According to PBEsol ΔSCF on r2SCAN+rVV10 geometries, a Cl atom (bonded to Ga of the surface) of reacted SiHCl3 (split into Cl2HSi (on O and Zn) and Cl (on Ga)) on pristine surface of amorphous InGaZnO4 (coverage 0.86 per nm²) (remark: not checked against measurements; one small patch, and a learned potential made the glass; other products may be lower) has a Cl 2p3/2 core-level shift with respect to Si-bound Cl in gaseous SiHCl3 of -1.89 eV.
At the PBEsol ΔSCF on r2SCAN+rVV10 geometries level, a Cl atom (bonded to Mo, and to 2 Ru of the surface; one of 2 alike) of intact adsorbed MoOCl4 on bare (110) face of RuAl (coverage 1.00 per nm²) (remark: not checked against measurements; at best metastable, as a reacted form is lower) shows a Cl 2p3/2 core-electron binding energy shift (ΔCEBE) relative to Cl bound to Mo in an isolated MoOCl4 molecule once the adsorbate-free substrate's work function is added of -2.02 eV.
At the HSE06 ΔSCF on r2SCAN+rVV10 geometries level, a Cl atom (in Cl3H2MoN; bonded to Mo; accepting 2 H bonds from O) of the adsorbed product of the step O-MoCl4* + NH3 → O-MoCl3(NH2)* + HCl (earlier: MoCl5 binds at O-H and loses Cl as HCl) on α-cristobalite SiO2(101) with 4.9 single silanols per nm² (coverage 0.61 per nm²) (remark: not checked against measurements; the product may have lower forms) shows a Cl 2p3/2 core-level shift with respect to H-bound Cl in gaseous HCl of -2.79 eV.
At the PBEsol ΔSCF on r2SCAN+rVV10 geometries level, a Cl atom (bonded to Hf, and to Ru of the surface; one of 2 alike) of intact adsorbed HfCl4 on Ru(0001), with a quarter layer of O in hcp hollows (2×2) (coverage 0.99 per nm²) (remark: not checked against measurements) shows a Cl 2p3/2 core-electron binding energy shift (ΔCEBE) relative to Cl bound to Hf in an isolated HfCl4 molecule once the adsorbate-free substrate's work function is added of -2.19 eV.
According to r2SCAN ΔSCF on r2SCAN+rVV10 geometries, a Cl atom (in Cl2Mo; bonded to Mo, and to Mo of the surface) of the adsorbed product of the step MoCl3* → MoCl2* + Cl* (earlier: MoCl5 dissociates at its bond to Cl, then the fragment gives Cl to the face) on clean Mo(110) (coverage 0.89 per nm²) (remark: not checked against measurements; the product may have lower forms) has a Cl 2p3/2 core-electron binding energy shift (ΔCEBE) relative to Cl bound to H in an isolated HCl molecule once the adsorbate-free substrate's work function is added of -3.91 eV, an initial-state term of ΔE_B(Cl 2p3/2) relative to Cl attached to H in HCl gas, after adding the work function Φ of the adsorbate-free surface of 0.25 eV and a final-state component ΔE_final of the Cl 2p3/2 shift from Cl bonded to H in HCl gas, after addition of the work function of the surface without adsorbate of -4.16 eV.
According to r2SCAN ΔSCF on r2SCAN+rVV10 geometries, a Cl atom (bonded to Si, and to Rh of the surface; one of 3 alike) of intact adsorbed SiCl4 on clean Rh(111) (coverage 1.01 per nm²) (remark: not checked against measurements; at best metastable, as a reacted form is lower) has a Cl 2p3/2 core-electron binding energy shift (ΔCEBE) relative to Cl bound to Si in an isolated SiCl4 molecule once the adsorbate-free substrate's work function is added of -1.08 eV, an initial-state term of ΔE_B(Cl 2p3/2) relative to Cl attached to Si in SiCl4 gas, after adding the work function Φ of the adsorbate-free surface of 1.37 eV and a final-state component ΔE_final of the Cl 2p3/2 shift from Cl bonded to Si in SiCl4 gas, after addition of the work function of the surface without adsorbate of -2.45 eV.
According to r2SCAN ΔSCF on r2SCAN+rVV10 geometries, a Cl atom (bonded to 2 In of the surface) of reacted SiMe3Cl (split into C3H9Si (on O) and Cl (on In)) on bare (111) surface of cubic bixbyite In2O3 (coverage 0.56 per nm²) (remark: not checked against measurements; other products may be lower) has a Cl 2p3/2 binding energy minus that of Cl bonded to Si in gaseous SiMe3Cl of -1.80 eV, an initial-state part of the Cl 2p3/2 shift (relative to Cl bonded to Si in gaseous SiMe3Cl) of 0.10 eV and a final-state (screening) part of the Cl 2p3/2 shift (relative to Cl bonded to Si in gaseous SiMe3Cl) of -1.90 eV.
At the r2SCAN ΔSCF on r2SCAN+rVV10 geometries level, a Cl atom (in BCl; bonded to B) of the adsorbed product of the step O-H* + O-BCl2* → (O)2BCl* + HCl (earlier: BCl3 binds at O-H and loses Cl as HCl) on hydroxylated α-Al2O3(0001) surface with 15.3 bridging OH groups per nm² (coverage 0.73 per nm²) (remark: not checked against measurements; the product may have lower forms) shows a Cl 2p3/2 core-level shift with respect to B-bound Cl in gaseous BCl3 of -2.82 eV, an initial-state contribution to the Cl 2p3/2 core-level shift relative to Cl bonded to B in gas-phase BCl3 of -1.93 eV and a screening term in ΔE_B(Cl 2p3/2) relative to B-bound Cl in BCl3(g) of -0.89 eV.
At the RPBE ΔSCF on r2SCAN+rVV10 geometries level, a Cl atom (in Cl3Si; bonded to Si) of reacted SiCl4 (split into Cl3Si (on Ti) and Cl (on Ti)) on bare TiN(100) (coverage 0.86 per nm²) (remark: not checked against measurements; other products may be lower; a charge-transfer final state, so the main line may lie higher) shows a Cl 2p3/2 core-electron binding energy shift (ΔCEBE) relative to Cl bound to Si in an isolated SiCl4 molecule once the adsorbate-free substrate's work function is added of -4.29 eV.
According to HSE06 ΔSCF on r2SCAN+rVV10 geometries, a Cl atom (bonded to Hf of the surface; accepting an H bond from O) of reacted ZrCl4 (split into Cl3Zr (on Hf and O) and Cl (on Hf)) on surface-hydroxylated m-HfO2(-111) (2.3 OH_t and 2.3 OH_br per nm²) (coverage 0.76 per nm²) (remark: not checked against measurements; other products may be lower) has a Cl 2p3/2 core-level shift with respect to Zr-bound Cl in gaseous ZrCl4 of -3.46 eV.
According to r2SCAN ΔSCF on r2SCAN+rVV10 geometries, a Cl atom (bonded to P; one of 3 alike) of intact adsorbed PCl3 on clean Cu(111) (coverage 1.14 per nm²) (remark: not checked against measurements; at best metastable, as a reacted form is lower) has a Cl 2p3/2 core-electron binding energy shift (ΔCEBE) relative to Cl bound to P in an isolated PCl3 molecule once the adsorbate-free substrate's work function is added of -2.23 eV, an initial-state term of ΔE_B(Cl 2p3/2) relative to Cl attached to P in PCl3 gas, after adding the work function Φ of the adsorbate-free surface of 0.49 eV and a final-state component ΔE_final of the Cl 2p3/2 shift from Cl bonded to P in PCl3 gas, after addition of the work function of the surface without adsorbate of -2.72 eV.
According to HSE06 ΔSCF on r2SCAN+rVV10 geometries, a Cl atom (in BCl2; bonded to B) of reacted BCl3 (split into BCl2 (on N and Si) and Cl (on Si)) on bare (0001) face of beta-Si3N4 (coverage 0.67 per nm²) (remark: not checked against measurements; the surface is metastable, as it has a lower form; other products may be lower) has a Cl 2p3/2 core-level shift with respect to B-bound Cl in gaseous BCl3 of -0.57 eV.